Within transition-state theory on optB88-vdW//r2SCAN+rVV10, the reaction O-H* + GaCl3 → O-GaCl2* + HCl at a full inhibitor layer of (dimethylamino)trimethylsilane (bound by SiMe3(NMe2) + H* → SiC3H9* + C2H7N; 2.5 per nm²) on amorphous HfO2 with 6.7 OH per nm² (1.19 nm² cell, gas at 10 Pa) (remark: not checked against measurements; from a constrained structure, not a true saddle; one patch of a glass that a learned potential made; the top may be a constrained point on the way into the layer; with estimated vibrations) is found to have an Arrhenius parameter E<sub>a</sub> for the rate constant from the adsorbed state at 250 °C of 1.40 eV, a log10 of the surface reaction rate constant relative to the adsorbed state, k in s⁻¹, T = 250 °C of -0.4 and a base-10 logarithm of the reactive sticking coefficient, 250 °C of -1.7.